Calculations on SrMnIrO₆ [P3̄1c, #163] (transition: Néel) with r²SCAN linear response, mean field yield a mean-field Néel temperature T_N from linear-response theory of 516 K.
Calculations on CsYMnS₃ [Cmcm, #63] with r²SCAN linear response, mean field yield a mean-field Néel temperature T_N from linear-response theory of 274 K.